Calculated properties

We ran HSE06 on zinc replacing indium in bixbyite In2O3 (Ia-3, No. 206) (charge 0, spin 1/2, on the In site with 6 O at a mean 2.19 Å, about C2 symmetry, nucleus: In with 6 O at 2.12 to 2.24 Å, 4.93 Å from the atom with the most spin, mean of 2 alike) (remark: a lower, rearranged state exists; the isotropic part lacks core polarization) and found that its principal ¹¹⁵In hyperfine coupling constant of smallest magnitude is -14.7 MHz, its A(¹¹⁵In) principal value (second largest in magnitude) is -16.2 MHz and its principal ¹¹⁵In hyperfine coupling constant of largest magnitude is -16.4 MHz.